Q: What does PET-OMat-S (machine-learned potential) give for a neutral N vacancy (site 3 of 4) in TaMo4CN4 (P3m1) (40-atom cell, from the pure elements)?
A: The defect formation enthalpy ΔHf is 1.30 eV.

Q: What does LDA give for a neutral Rb vacancy (4-fold site) in Rb4IrO4 (C2/m) (36-atom cell, from the pure elements) (remark: doubtful: it includes the strain energy of another functional's geometry)?
A: The defect formation enthalpy ΔHf is 1.92 eV.

Task: estimate the r2SCAN result for Va_{Sb}^{0} (site 1 of 4) in monoclinic Ge2Sb4STe7 (#6) (28-atom cell, chemical potentials of the pure elements) (remark: doubtful: it includes the strain energy of another functional's geometry).
Answer: defect formation enthalpy ΔHf 0.88 eV

Task: estimate the HSE06 result for Va_{Ga}^{0} (site 1 of 2) in trigonal Ga5AlAs6 (gallium aluminum arsenide) (#157) (36-atom cell, chemical potentials of the pure elements) (remark: doubtful: it includes the strain energy of another functional's geometry).
Answer: defect formation enthalpy ΔHf 4.25 eV

Task: estimate the HSE06 result for a neutral Nb-on-Co antisite (next to 1 Co, 4 Nb and 7 Ru) in Nb3Ru5Co2Ag2 (Pm) (24-atom cell, from the pure elements) (remark: doubtful: it includes the strain energy of another functional's geometry).
Answer: defect formation enthalpy ΔHf 0.64 eV

Q: What does LDA give for a neutral Li vacancy (site 2 of 2) in Li5CrCl8 (Cmmm) (28-atom cell, from the pure elements)?
A: The defect formation enthalpy ΔHf is 4.17 eV.

Task: estimate the PBEsol result for Va_{Rb}^{0} (10-fold site) in monoclinic RbSO2H (#12) (40-atom cell, chemical potentials of the pure elements) (remark: doubtful: the cell isn't fully relaxed).
Answer: defect formation enthalpy ΔHf 4.40 eV

Q: What does r2SCAN give for Ta_{W}^{0} in tetragonal Ta2WRu9 intermetallic (#123) (48-atom cell, chemical potentials of the pure elements)?
A: The defect formation enthalpy ΔHf is -0.72 eV.

Task: estimate the PBEsol result for Va_{H}^{0} in kieserite-type H2MnSeO5 (36-atom cell, chemical potentials of the pure elements) (remark: not the ground state).
Answer: defect formation enthalpy ΔHf 0.96 eV

Q: What does PBEsol give for Ni_{As}^{0} in orthorhombic Rb2NiAs2 (rubidium nickel arsenide) (#63) (30-atom cell, chemical potentials of the pure elements)?
A: The defect formation enthalpy ΔHf is 3.29 eV.

Task: estimate the HSE06 result for Mg_{i}^{0} in monoclinic MgZnGe3O8 (#8) (26-atom cell, chemical potentials of the pure elements) (remark: doubtful: it includes the strain energy of another functional's geometry).
Answer: defect formation enthalpy ΔHf 1.00 eV

Task: estimate the r2SCAN+rVV10 result for a neutral B interstitial in MnCo2Ga4 (P4/mmm) (28-atom cell, from the pure elements) (remark: doubtful: it includes the strain energy of another functional's geometry).
Answer: defect formation enthalpy ΔHf 1.85 eV